Simulation summary

BaNiS2 (barium nickel sulfide) in No. 129, (100) surface plane, t_film = 4.4 Å / DFT-PBEsol / density of states within about 0.2 eV of the Fermi level 0.653 states/eV per atom
Sn2SiGeO8 in No. 71 / DFT (r2SCAN) / density 6.265 g/cm³ / mean distance to the nearest neighbour 1.859 Å / lattice constant a 6.002 Å / lattice constant b 6.352 Å / lattice constant c 6.481 Å / mean distance from Ge to its 6 nearest neighbours 1.919 Å
CaCu5-type LaNi5 in P6/mmm / DFT-PBEsol / lattice constant a 4.917 Å / lattice constant c 3.919 Å; vs experiment: a = 5.013, c = 3.976 Å (CaCu5 type)
Bi3SbSeTe5 in No. 6 / PBE+D3(BJ) / volume 32 Å³/atom